[PBEsol] TaWSe2Te2 in P-6m2 (remark: doubtful: it includes the strain energy of another functional's geometry): formation energy = -0.47 eV per atom
[MACE-MPA-0 (machine-learned potential)] ordered Sc0.5In0.375Al0.125N in Pm: formation energy = -0.97 eV per atom